Simulation summary

crystal  space group  functional  remark  bulk modulus K [GPa]
MgTaSb  P4/nmm  PET-OMAD-S (machine-learned potential)  doubtful: the cell is unstable against strain in DFT  87
Zr2InS  R3m  DFT-PBEsol  -  111